Simulation summary

PBE+D3(BJ) gives GeS<sub>2</sub> (P4<sub>2</sub>/nmc) (biaxial ε<sub>∥</sub> = -3%, (001) plane) a static ε<sub>r</sub> of 9.2. PBEsol predicts that Cs<sub>2</sub>F<sub>6</sub>Sn (Fm-3m) has a static ε<sub>r</sub> of 7.2. PBE predicts that rhombohedral KNbO<sub>3</sub> has a static ε<sub>r</sub> of 27.6. Experimentally, KNbO3 (perovskite, Amm2) has a static permittivity of 700 (298 K). PBEsol gives α-cristobalite O<sub>2</sub>Si a static ε<sub>r</sub> of 4.0. Experiment gives it a static permittivity of 3.81 (cristobalite, ceramic, microwave frequency). PBEsol gives ORbSeY (Pmm2) (remark: doubtful) a static ε<sub>r</sub> of 7.4. PBE predicts that AlGaInP<sub>3</sub> (Cm) (-3% uniaxial strain parallel to [010]) has a static ε<sub>r</sub> of 12.5. PBE+D3(BJ) gives 3R-MoSe<sub>2</sub> (biaxial ε<sub>∥</sub> = +2%, (0001) plane) a static ε<sub>r</sub> of 15.6. Experimentally, unstrained MoSe2 (2H, P63/mmc) has a static permittivity of 17.8 (in the basal plane, infrared reflectivity). PBEsol predicts that PdPt<sub>3</sub>Sn<sub>4</sub>Ti<sub>4</sub> (P-43m) (remark: doubtful) has a static ε<sub>r</sub> of 26.0. PBE predicts that rocksalt BrRb has a static ε<sub>r</sub> of 5.7. Experimentally, it has a static permittivity of 4.83 (300 K). PBEsol gives wurtzite AlSb (P6<sub>3</sub>mc) (-2.25% biaxial strain in (10-10), no Poisson relaxation) (remark: doubtful) a static ε<sub>r</sub> of 12.6. Experiment gives unstrained AlSb (F-43m) a static permittivity of 11 (300 K). PBE predicts that Ba<sub>2</sub>O<sub>6</sub>SnTi (Fm-3m) has a static ε<sub>r</sub> of 37.2. PBEsol gives HfOS (P2<sub>1</sub>3) a static ε<sub>r</sub> of 15.9.